Compound & Symmetry & Method & Result \\
\hline
BeTe$_4$Zn$_3$ & No. 215 & r2SCAN meta-GGA & E$_{form}$ -0.53 eV per atom \\
CuHfMoTi & No. 99 & PET-OMat-S (machine-learned potential) & K$_0$ 135 GPa \\
Sc2BiS4 & C2/m & vdW-DF2 & mean atomic volume 26.2 Å^3/atom \\
AgCl$_5$Cs$_2$FTl & No. 107 & r²SCANh & mean atomic volume 28.0 Å^3/atom \\